Simulation summary

Within r2SCAN, the Va_{C}^{0} defect in monoclinic MnCO3 (space group P2/c, monoclinic) (calculated in a cell of 40 atoms) (remark: not the ground state) is found to have a total spin magnetic moment of the cell of 36 Bohr magnetons and a highest spin magnetic moment among all atomic sites of 4.452 Bohr magnetons.

Within rev-vdW-DF2, the In_{Pb} defect (site 1 of 2) in rhombohedral SnPb3O6 (space group R-3, rhombohedral) (with 16.7% indium) is found to have a total spin magnetic moment of the cell of 0.931 Bohr magnetons and a highest spin magnetic moment among all atomic sites of 0.092 Bohr magnetons.